Calculated properties

## ordered Sn0.4Si0.6 (space group Imm2, #44), in the Ge2Si3 lattice
LAK results
calculated energy band gap: 0.0 eV